Computed values

| compound | case | functional | remark | quadrupole coupling C_Q of ¹⁷O [MHz] |
|---|---|---|---|---|
| a-InGaZnO₄ | O atom (bonded to 1 In and 3 Zn at 1.98 to 2.21 Å), defect-free, quenched sample 5 | LAK on r2SCAN geometries | such values missed their lab check; a learned potential made the glass | 3.80 |